DFT results

ScInSe2 (R-3m), temperature: 600, bands: hse06, doping: 19 / Boltzmann transport in two models of scattering (r2SCAN's bands fitted to HSE06's, with spin-orbit coupling) / dual-sign Seebeck coefficient at 600 K: -34 uV/K
CdSb₂ (I4₁22, #98), temperature: 600, bands: hse06, doping: 19 / Boltzmann transport in two models of scattering (r2SCAN's bands fitted to HSE06's, with spin-orbit coupling) / dual-sign Seebeck coefficient at 600 K: -31 uV/K
ScRhSe₃ (R3c, #161), temperature: 600, bands: hse06, doping: 21 / Boltzmann transport in two models of scattering (r2SCAN's bands fitted to HSE06's, with spin-orbit coupling) / dual-sign Seebeck coefficient at 600 K: 0.0 uV/K
Ru₁₆Ge₇Si₉ (R3, #146), temperature: 600, bands: hse06, doping: 19 / Boltzmann transport in two models of scattering (r2SCAN's bands fitted to HSE06's, with spin-orbit coupling) / dual-sign Seebeck coefficient at 600 K: -63 uV/K